Relaxed structures from a DFT study of Ge on In's site at the P core of the 90° Shockley partial in InP (F-43m)

They can include metastable forms and reference structures, such as a clean host or a free molecule. Learned potentials proposed many of the starting structures, and made any amorphous part.

The defect in the dipole's cell (GeIn287P288, charge -1), relaxed in r2SCAN:
576
Lattice="20.4103 -20.5032 0.021 22.9027 20.5032 -0.0398 0 0 16.707" pbc="T T T"
P 21.218 -17.527 0.034
In 23.614 -16.667 0.028
P 16.277 -14.105 0.033
P 23.506 -14.108 0.015
In 18.694 -13.249 0.027
P 11.422 -10.702 0.042
P 18.671 -10.686 0.015
In 13.842 -9.818 0.017
In 21.084 -9.83 0.006
In 30.67 -6.473 -0.002
In 8.952 -6.376 0.027
In 16.331 -6.403 0.002
P 37.636 -3.867 0.025
P 8.854 -3.82 0.028
In 3.959 -2.982 0.026
P 39.663 -0.443 0.023
In 1.096 0.42 0.043
In 8.191 0.4 0.046
In 37.221 0.352 -0.005
P 36.875 2.921 0.016
In 39.281 3.834 0.009
P 31.89 6.342 0.036
P 24.6 6.42 -0.018
P 17.442 6.451 -0.009
In 34.326 7.206 0.03
In 19.831 7.296 -0.019
In 27.024 7.26 -0.009
P 19.835 9.848 -0.01
P 27.054 9.822 -0.007
In 15.039 10.637 0.012
In 22.232 10.706 -0.013
In 29.475 10.676 0.012
P 29.441 13.239 -0.005
P 22.174 13.263 -0.008
In 17.36 14.087 -0.002
In 24.581 14.107 -0.012
P 24.449 16.663 -0.016
In 19.598 17.513 0
P 3.528 -0.445 0.092
In 31.886 3.759 0.093
P 14.993 13.181 0.058
In 33.083 -3.126 0.189
In 14.546 0.594 0.193
P 33.715 -0.692 0.662
In 12.059 0.593 1.467
P 12.753 -3.727 1.935
P 35.674 -0.452 1.886
In 12.672 -6.307 2.039
P 29.975 -0.511 1.983
P 22.947 -0.428 2.042
In 25.394 0.44 1.968
P 11.43 3.038 2.015
P 25.712 2.989 2.044
In 28.172 3.812 2.05
In 6.759 3.891 2.04
In 13.791 3.944 2.042
In 9.067 7.277 2.026
P 17.625 -17.517 2.125
In 20.03 -16.66 2.124
P 19.911 -14.103 2.111
P 27.085 -14.065 2.069
In 15.024 -13.299 2.129
In 22.315 -13.249 2.103
P 15.034 -10.711 2.11
P 22.28 -10.692 2.092
P 29.448 -10.685 2.066
In 31.859 -9.899 2.072
In 10.219 -9.779 2.126
In 17.458 -9.838 2.106
In 24.678 -9.829 2.086
P 31.841 -7.365 2.068
P 17.512 -7.268 2.104
P 24.707 -7.274 2.078
P 10.232 -7.19 2.113
In 19.938 -6.41 2.09
In 27.107 -6.432 2.07
P 27.201 -3.876 2.056
P 5.223 -3.82 2.123
P 20.094 -3.848 2.089
In 29.596 -3.051 2.06
In 22.519 -2.969 2.065
In 15.278 -2.932 2.058
In 36.43 -2.919 2.086
P 15.907 -0.445 2.112
In 4.79 0.426 2.149
In 18.278 0.427 2.096
In 40.815 0.431 2.13
P 4.397 2.973 2.088
P 18.509 2.985 2.071
In 20.9 3.861 2.068
P 35.521 6.24 2.107
P 21.003 6.42 2.071
P 28.247 6.383 2.071
P 13.843 6.478 2.072
In 30.684 7.224 2.127
In 16.246 7.274 2.08
In 23.405 7.285 2.072
P 16.243 9.819 2.097
P 23.434 9.844 2.075
P 30.708 9.809 2.099
In 18.629 10.687 2.078
In 25.847 10.698 2.079
P 18.574 13.239 2.075
P 25.81 13.259 2.078
In 20.958 14.112 2.082
In 28.227 14.123 2.086
P 20.821 16.666 2.083
In 23.213 17.516 2.071
P 22.828 20.06 2.089
In 34.217 -6.509 2.187
In 7.647 -2.921 2.154
P 33.045 2.842 2.222
In 35.591 3.604 2.151
P 34.141 -3.981 2.319
P 7.245 -0.381 2.264
In 32.323 0.367 2.51
P 12.322 -0.424 3.857
Ge 37.256 0.336 3.923
In 28.816 0.425 4.029
P 30.635 -4.071 4.129
P 37.687 -3.835 4.126
In 26.081 -2.989 4.145
In 11.644 -2.889 4.094
P 26.43 -0.442 4.118
P 14.927 2.972 4.114
P 22.088 2.992 4.149
In 10.271 3.938 4.115
In 24.507 3.858 4.136
P 10.262 6.481 4.116
P 21.234 -17.52 4.211
In 23.632 -16.665 4.202
P 16.276 -14.144 4.208
P 23.511 -14.109 4.19
In 18.69 -13.266 4.198
In 25.905 -13.254 4.175
P 11.423 -10.699 4.205
P 18.672 -10.702 4.188
P 25.854 -10.702 4.171
In 28.251 -9.874 4.159
In 13.834 -9.781 4.184
In 21.084 -9.839 4.18
P 21.133 -7.279 4.173
P 28.246 -7.333 4.158
P 13.859 -7.194 4.16
In 30.658 -6.591 4.16
In 16.308 -6.371 4.186
In 23.536 -6.406 4.164
In 9.031 -6.245 4.204
P 16.428 -3.806 4.189
P 23.675 -3.849 4.155
P 9.067 -3.638 4.211
In 3.938 -2.993 4.202
In 18.894 -2.966 4.17
In 40.045 -2.919 4.189
P 3.55 -0.449 4.194
P 19.36 -0.434 4.223
In 1.145 0.431 4.182
In 14.718 0.399 4.189
In 21.789 0.44 4.158
P 36.909 2.789 4.225
P 29.361 2.942 4.164
P 7.881 3.103 4.151
In 17.313 3.836 4.151
In 39.289 3.786 4.181
P 31.886 6.329 4.234
P 17.409 6.396 4.166
P 24.616 6.421 4.151
In 34.321 7.211 4.171
In 12.658 7.295 4.159
In 19.801 7.264 4.158
In 27.038 7.277 4.153
P 12.646 9.834 4.158
P 19.822 9.821 4.161
P 27.08 9.847 4.162
In 15.051 10.641 4.19
In 22.219 10.688 4.163
In 29.504 10.725 4.176
P 15.026 13.18 4.228
P 22.169 13.244 4.163
P 29.509 13.308 4.168
In 17.382 14.112 4.152
In 24.573 14.096 4.164
P 24.437 16.649 4.16
P 39.661 -0.371 4.258
In 31.87 3.741 4.3
In 32.93 -3.122 4.404
In 8.364 0.584 4.392
P 32.278 -0.631 5.03
In 10.851 0.586 5.657
P 30.211 -0.631 5.905
P 36.286 -0.396 6.02
P 29.458 -10.675 6.25
In 27.112 -6.445 6.248
P 27.198 -3.891 6.238
P 20.097 -3.85 6.248
In 29.596 -3.119 6.203
In 22.519 -2.975 6.244
In 36.539 -2.969 6.211
P 22.939 -0.435 6.248
In 25.341 0.463 6.226
P 11.437 3.036 6.177
P 18.485 2.98 6.243
P 25.69 3.007 6.236
In 20.89 3.848 6.234
In 13.826 3.86 6.217
In 28.134 3.856 6.221
P 13.84 6.417 6.228
P 20.998 6.41 6.243
In 9.073 7.28 6.217
In 23.403 7.272 6.238
P 23.431 9.832 6.248
In 18.628 10.68 6.244
P 18.58 13.234 6.233
In 20.968 14.108 6.25
P 20.838 16.663 6.242
P 17.637 -17.509 6.321
In 20.041 -16.651 6.304
P 19.915 -14.096 6.29
P 27.089 -14.066 6.277
In 15.078 -13.235 6.285
In 22.321 -13.247 6.279
P 15.054 -10.665 6.269
P 22.281 -10.688 6.271
In 31.862 -9.861 6.271
In 10.22 -9.779 6.289
In 17.478 -9.821 6.273
In 24.68 -9.826 6.256
P 17.526 -7.26 6.26
P 24.708 -7.272 6.254
P 31.859 -7.32 6.271
P 10.231 -7.19 6.289
In 34.249 -6.484 6.33
In 19.948 -6.406 6.259
In 12.67 -6.307 6.271
P 5.203 -3.849 6.28
P 12.74 -3.722 6.275
In 7.614 -2.927 6.278
In 15.245 -2.915 6.299
P 7 -0.438 6.327
In 4.631 0.421 6.32
In 18.119 0.434 6.297
In 40.95 0.451 6.274
P 4.388 2.981 6.278
In 35.683 3.819 6.276
In 6.761 3.886 6.268
P 28.234 6.416 6.252
P 35.568 6.385 6.264
In 16.232 7.258 6.254
In 30.672 7.253 6.294
P 16.241 9.808 6.274
P 30.703 9.829 6.271
In 25.844 10.682 6.25
P 25.801 13.242 6.251
In 28.216 14.101 6.25
In 23.232 17.519 6.256
P 22.95 20.073 6.27
P 34.22 -3.935 6.415
P 15.66 -0.377 6.413
P 33.246 2.935 6.396
In 33.935 0.459 6.675
P 10.578 -0.441 8.034
In 29.127 0.436 8.135
P 26.635 -0.429 8.229
In 37.401 0.418 8.166
P 25.877 -10.65 8.346
In 28.282 -9.818 8.335
P 28.307 -7.263 8.336
P 13.892 -7.237 8.336
In 23.544 -6.397 8.343
In 30.709 -6.428 8.349
P 30.795 -3.864 8.323
P 37.686 -3.894 8.312
P 16.48 -3.845 8.345
P 23.69 -3.836 8.333
In 18.923 -2.985 8.343
In 26.099 -2.958 8.315
In 11.27 -2.909 8.267
P 19.358 -0.451 8.336
P 39.782 -0.446 8.349
In 21.759 0.448 8.316
P 7.938 2.978 8.333
P 22.07 2.997 8.329
P 29.399 2.976 8.283
P 15.006 3.106 8.329
In 10.297 3.892 8.277
In 17.379 3.907 8.336
In 24.489 3.87 8.322
P 10.259 6.441 8.297
P 24.598 6.426 8.336
P 17.443 6.45 8.341
In 12.66 7.252 8.314
In 19.831 7.299 8.333
In 27.021 7.266 8.343
P 12.651 9.795 8.321
P 27.052 9.827 8.347
P 19.835 9.851 8.337
In 22.234 10.701 8.338
P 29.44 13.242 8.349
P 22.179 13.257 8.341
In 17.388 14.06 8.323
In 24.587 14.102 8.344
P 24.461 16.656 8.344
In 19.643 17.501 8.34
P 21.236 -17.519 8.397
In 23.628 -16.656 8.386
P 16.287 -14.086 8.386
P 23.519 -14.096 8.369
In 18.706 -13.237 8.38
In 25.901 -13.2 8.35
P 11.419 -10.68 8.385
P 18.677 -10.675 8.368
In 13.843 -9.809 8.363
In 21.091 -9.823 8.359
P 21.135 -7.262 8.353
In 8.952 -6.374 8.38
In 16.331 -6.4 8.353
P 8.852 -3.818 8.382
In 3.971 -2.986 8.385
In 1.167 0.433 8.427
In 8.189 0.401 8.401
P 36.899 2.944 8.37
In 31.887 3.766 8.429
In 39.311 3.859 8.364
P 31.889 6.349 8.381
In 34.315 7.236 8.352
In 15.042 10.643 8.361
In 29.474 10.679 8.362
P 15.006 13.192 8.405
P 3.578 -0.445 8.461
In 14.546 0.594 8.545
In 33.202 -3.069 8.575
P 33.968 -0.599 9.151
In 12.059 0.593 9.819
P 36.011 -0.612 10.076
P 12.752 -3.725 10.288
P 30.031 -0.5 10.299
In 25.386 0.448 10.317
P 27.087 -14.062 10.424
P 22.286 -10.685 10.445
P 29.45 -10.682 10.42
In 31.861 -9.9 10.424
In 24.685 -9.822 10.438
P 31.845 -7.364 10.42
P 24.718 -7.266 10.428
In 19.94 -6.405 10.442
In 27.119 -6.422 10.419
In 12.672 -6.304 10.392
P 27.223 -3.864 10.399
P 20.093 -3.843 10.441
In 36.517 -3.123 10.429
In 22.516 -2.964 10.415
In 29.623 -3.043 10.401
In 15.277 -2.93 10.412
P 22.942 -0.424 10.394
P 4.401 2.974 10.449
P 11.43 3.037 10.367
P 18.508 2.987 10.425
P 25.71 2.995 10.395
In 35.553 3.712 10.445
In 28.169 3.82 10.4
In 6.762 3.894 10.397
In 13.791 3.942 10.394
In 20.898 3.866 10.423
P 35.511 6.312 10.436
P 21.001 6.425 10.426
P 28.246 6.389 10.423
P 13.844 6.476 10.423
In 9.069 7.279 10.379
In 16.247 7.27 10.43
In 23.405 7.287 10.428
P 16.244 9.815 10.444
P 23.433 9.846 10.432
P 30.707 9.815 10.45
In 18.631 10.682 10.43
In 25.846 10.697 10.437
P 18.574 13.235 10.429
P 25.81 13.258 10.439
In 20.966 14.093 10.433
In 28.228 14.12 10.444
P 20.833 16.646 10.434
In 23.223 17.511 10.429
P 22.855 20.058 10.444
P 17.635 -17.506 10.486
In 20.043 -16.649 10.482
P 19.917 -14.094 10.466
In 15.032 -13.27 10.473
In 22.323 -13.243 10.456
P 15.036 -10.69 10.461
In 10.218 -9.773 10.478
In 17.462 -9.827 10.458
P 17.514 -7.259 10.456
P 10.232 -7.185 10.467
In 34.225 -6.532 10.541
P 5.225 -3.823 10.485
In 7.649 -2.923 10.513
P 15.905 -0.443 10.467
In 4.805 0.428 10.527
In 18.276 0.429 10.451
In 40.858 0.448 10.464
In 30.683 7.232 10.474
P 7.255 -0.382 10.627
P 33.037 2.88 10.573
P 34.167 -3.996 10.7
In 32.349 0.402 10.89
P 12.32 -0.423 12.21
In 28.828 0.422 12.346
In 11.645 -2.89 12.45
In 37.083 0.417 12.386
P 23.507 -14.111 12.545
In 25.901 -13.257 12.53
P 18.674 -10.691 12.541
P 25.85 -10.705 12.524
In 28.248 -9.879 12.512
In 13.834 -9.774 12.54
In 21.087 -9.835 12.533
P 21.134 -7.275 12.524
P 28.24 -7.338 12.509
P 13.859 -7.189 12.514
In 30.654 -6.605 12.514
In 16.309 -6.368 12.541
In 23.538 -6.405 12.513
P 30.631 -4.085 12.472
P 37.681 -3.887 12.549
P 16.429 -3.804 12.543
P 23.676 -3.847 12.5
In 18.895 -2.964 12.524
In 26.081 -2.987 12.483
P 26.44 -0.44 12.454
P 39.564 -0.437 12.471
In 14.717 0.399 12.544
In 21.788 0.442 12.513
P 29.357 2.942 12.51
P 14.926 2.972 12.468
P 22.088 2.994 12.503
P 36.849 2.965 12.522
P 7.882 3.099 12.506
In 17.313 3.837 12.505
In 39.287 3.831 12.52
In 10.272 3.933 12.468
In 24.508 3.859 12.491
P 17.408 6.396 12.519
P 24.617 6.423 12.507
P 10.259 6.475 12.469
In 34.314 7.225 12.533
In 12.656 7.286 12.511
In 19.8 7.267 12.514
In 27.04 7.276 12.511
P 12.641 9.823 12.51
P 19.818 9.825 12.521
P 27.081 9.846 12.519
In 15.049 10.616 12.541
In 22.217 10.686 12.522
In 29.506 10.723 12.533
P 22.164 13.243 12.526
P 29.51 13.305 12.525
In 17.383 14.063 12.528
In 24.569 14.095 12.524
P 24.43 16.65 12.525
In 19.623 17.526 12.511
P 21.232 -17.523 12.57
In 23.631 -16.666 12.56
P 16.276 -14.11 12.556
In 18.696 -13.253 12.551
P 11.422 -10.689 12.56
In 9.033 -6.249 12.562
P 9.069 -3.642 12.569
In 3.934 -2.993 12.562
P 3.534 -0.45 12.559
P 19.359 -0.432 12.578
In 1.123 0.426 12.56
P 31.88 6.346 12.586
P 15.022 13.151 12.582
In 31.854 3.765 12.657
In 32.923 -3.142 12.777
In 8.368 0.582 12.756
P 32.231 -0.651 13.344
In 10.854 0.584 14.016
P 30.177 -0.652 14.239
In 29.565 -3.143 14.54
P 36.108 -0.481 14.533
P 11.439 3.035 14.532
P 19.899 -14.111 14.643
P 27.082 -14.074 14.631
In 22.307 -13.259 14.633
In 15.07 -13.236 14.647
P 15.051 -10.666 14.625
P 22.271 -10.699 14.624
P 29.444 -10.691 14.604
In 31.849 -9.887 14.624
In 17.476 -9.822 14.628
In 24.669 -9.837 14.609
P 31.832 -7.352 14.627
P 17.526 -7.261 14.614
P 24.695 -7.282 14.605
P 10.234 -7.196 14.647
In 27.098 -6.458 14.598
In 19.948 -6.407 14.612
In 12.671 -6.309 14.629
P 5.201 -3.851 14.637
P 20.1 -3.851 14.6
P 27.169 -3.904 14.581
P 12.742 -3.723 14.63
In 22.522 -2.977 14.594
In 36.476 -3.024 14.626
In 7.613 -2.929 14.633
P 22.947 -0.437 14.597
In 40.767 0.424 14.597
In 25.353 0.458 14.572
P 4.386 2.976 14.633
P 18.485 2.981 14.598
P 25.692 3.002 14.588
In 20.89 3.848 14.588
In 28.137 3.846 14.579
In 6.759 3.88 14.621
In 13.827 3.858 14.572
P 13.838 6.415 14.582
P 20.998 6.41 14.598
P 28.238 6.408 14.607
P 35.557 6.387 14.624
In 9.066 7.268 14.57
In 16.231 7.253 14.61
In 23.403 7.272 14.595
P 16.238 9.801 14.632
P 23.43 9.832 14.606
P 30.704 9.828 14.629
In 18.623 10.678 14.611
In 25.844 10.681 14.606
P 18.569 13.231 14.622
P 25.799 13.24 14.607
In 20.955 14.107 14.611
In 28.216 14.099 14.606
P 20.811 16.664 14.612
In 23.203 17.525 14.61
P 22.817 20.072 14.599
P 17.597 -17.521 14.655
In 20.014 -16.671 14.652
In 10.224 -9.788 14.654
In 34.225 -6.539 14.683
In 15.247 -2.915 14.655
P 6.993 -0.44 14.684
In 4.623 0.417 14.679
In 18.12 0.434 14.653
P 33.207 2.933 14.742
In 35.634 3.822 14.657
In 30.674 7.253 14.659
P 34.169 -4.009 14.776
P 15.66 -0.377 14.768
In 33.759 0.433 15.063
P 10.58 -0.442 16.39
In 29.129 0.419 16.5
In 11.271 -2.911 16.622
P 26.634 -0.439 16.581
P 29.4 2.962 16.641
In 10.298 3.89 16.631
In 25.889 -13.215 16.704
P 25.859 -10.667 16.7
In 28.263 -9.842 16.689
P 21.13 -7.268 16.707
P 28.272 -7.293 16.69
P 13.893 -7.244 16.692
In 23.538 -6.403 16.697
P 30.7 -3.924 16.672
P 16.482 -3.848 16.699
P 23.685 -3.841 16.686
In 18.926 -2.988 16.697
In 26.093 -2.966 16.67
P 19.364 -0.453 16.689
In 21.767 0.443 16.668
P 7.939 2.976 16.686
P 22.072 2.993 16.681
P 15.006 3.107 16.684
In 17.379 3.907 16.692
In 24.492 3.864 16.676
P 10.257 6.437 16.651
In 12.658 7.249 16.67
P 12.647 9.789 16.677
